First-principles data

With r²SCAN+D3(BJ), we obtain for Hf_Sc (next to 8 Ag) in Sc5RhAg4 (space group P4/mmm) (substituted fraction x = 1/20) a DOS near E_F (about ±0.4 eV) of 0.783 states/eV per atom.

Calculations on L12 Mg3In (space group Pm-3m) with LDA yield a DOS near E_F (about ±0.4 eV) of 0.378 states/eV per atom.

With r²SCAN+rVV10, we obtain for C_B in Cr2NiB2 (space group P4/mbm) (substituted fraction x = 1/16) a DOS near E_F (about ±0.4 eV) of 0.688 states/eV per atom.

With PBEsol, we obtain for AuAg4Ga (space group Amm2) a DOS near E_F (about ±0.4 eV) of 0.263 states/eV per atom.

Calculations on V_In^× (site 1 of 3) in MgLa2Zn3In4 (space group P-4m2) (30-site supercell) with r2SCAN yield a DOS near E_F (about ±0.4 eV) of 0.368 states/eV per atom.

With PBEsol, we obtain for Bi_Ge (next to 5 Ge, 2 Mo and 3 W) in ordered W0.2Mo0.8Ge2 (space group Fmmm) (substituted fraction x = 1/30) a DOS near E_F (about ±0.4 eV) of 0.272 states/eV per atom.

Calculations on Hf substituting for Ta (site 3 of 4) in Ta4V2C3 (space group P3m1) (1 in 16) with HISS yield a DOS near E_F (about ±0.4 eV) of 0.242 states/eV per atom.

Calculations on As_N (site 3 of 4) in In5GaN4Sb2 (space group Cm) (doped with 25% arsenic) with PBEsol yield a DOS near E_F (about ±0.4 eV) of 0.210 states/eV per atom.

Calculations on Hf_Au^× in Hf2ZrRhAu2Al3 (space group Amm2) (36-site supercell) with rev-vdW-DF2 yield a DOS near E_F (about ±0.4 eV) of 0.577 states/eV per atom.

Calculations on Mo_Hf in HfPdSn (space group P6_3mc) (substituted fraction x = 1/12) with rMS-RPBEl yield a DOS near E_F (about ±0.4 eV) of 0.317 states/eV per atom.

With MGGAC, we obtain for Tl_In (4-fold site) in MgSnIn4S8 (space group R3m) (substituted fraction x = 1/8) a DOS near E_F (about ±0.4 eV) of 0.072 states/eV per atom.

Calculations on Zn substituting for Cu (site 2 of 2) in SrCu (space group P63/mmc) (1 in 16) with PBEsol (remark: doubtful) yield a DOS near E_F (about ±0.4 eV) of 0.628 states/eV per atom.

With r²SCAN+rVV10, we obtain for O substituting for S in WC-type HfS (space group P-6m2) (1 in 18) a DOS near E_F (about ±0.4 eV) of 0.087 states/eV per atom.

Calculations on V_N^× in Hf4ZnInN2 (space group P-6m2) (32-site supercell) with HSE06 yield a DOS near E_F (about ±0.4 eV) of 0.354 states/eV per atom.

With r²SCAN+rVV10, we obtain for La4O (space group Pm-3m) a DOS near E_F (about ±0.4 eV) of 1.087 states/eV per atom.

Calculations on Sn substituting for Si in Ge3SiC4 (space group Pm) (1 in 4) with r2SCAN yield a DOS near E_F (about ±0.4 eV) of 0.233 states/eV per atom.

Calculations on V_In^× in Mg2InN (space group R-3m) (28-site supercell) with PBEsol yield a DOS near E_F (about ±0.4 eV) of 0.282 states/eV per atom.

With HSE06, we obtain for Si substituting for Ga (4-fold site) in SrRh2Ga2 (space group Cmme) (1 in 12) a DOS near E_F (about ±0.4 eV) of 0.325 states/eV per atom.

With WC, we obtain for Sc2PtPd (space group Fm-3m) a DOS near E_F (about ±0.4 eV) of 0.682 states/eV per atom.

Calculations on Ta4NiAl (space group P4/mcc) with PBEsol yield a DOS near E_F (about ±0.4 eV) of 0.761 states/eV per atom.

Calculations on Rh substituting for Nb in 2H-NbS2 (space group P63/mmc) (1 in 8) with r²SCAN+D3(BJ) yield a DOS near E_F (about ±0.4 eV) of 0.420 states/eV per atom.

With r2SCAN, we obtain for SrLa3Rh8 (space group R3m) a DOS near E_F (about ±0.4 eV) of 0.748 states/eV per atom.

Calculations on Cd_Ag (site 1 of 3) in Pt3Ag5 (space group R-3m) (substituted fraction x = 1/20) with LDA yield a DOS near E_F (about ±0.4 eV) of 0.429 states/eV per atom.

Calculations on H_i^× in La4RhO7 (space group C2/m) (36-site supercell) with optPBE-vdW yield a DOS near E_F (about ±0.4 eV) of 0.190 states/eV per atom.